{"formula": "SnSb2Se2Te2", "sg": "R3m", "case": "+2% uniaxial strain along [1-100]", "xc": "DFT-LDA", "E_strained − E_unstrained [meV per atom]": 2.101, "σ (uniaxial, tension positive) [GPa]": 1.192}
{"formula": "ZrTi2SnO8", "sg": "Imm2", "xc": "SevenNet-0 (machine-learned potential)", "lowest optical phonon frequency at Γ (imaginary shown as negative) [cm^-1]": -94.63}
{"formula": "ordered InP0.4As0.6", "sg": "Imm2", "xc": "PET-MAD-S 1.6 (machine-learned potential)", "bulk elastic modulus [GPa]": 59}
{"formula": "rock-salt ScSb", "sg": "Fm-3m", "xc": "DFT (PBE)", "remark": "without LO-TO splitting", "ω_max(Γ) [cm^-1]": 208}
{"formula": "RhCoAl2", "sg": "P4/mmm", "xc": "MACE-MPA-0 (machine-learned potential)", "VRH shear modulus G [GPa]": 108.0, "VRH Young's modulus [GPa]": 273.8, "second-order elastic constant C11 [GPa]": 322.9, "second-order elastic constant C12 [GPa]": 131.7, "second-order elastic constant C13 [GPa]": 137.5, "second-order elastic constant C33 [GPa]": 305.8}
{"formula": "PbAlS2F", "sg": "P4/mmm", "xc": "PBE+D3", "volume per atom [Å3/atom]": 18}
{"formula": "GeSi2O6", "sg": "C2", "xc": "HSE06@PBE", "calculated min. direct gap [eV]": 6.852}
{"formula": "Fe5Co2MnPtNi", "sg": "Pm", "xc": "SevenNet-l3i5 (machine-learned potential)", "volume per atom [Å3/atom]": 12}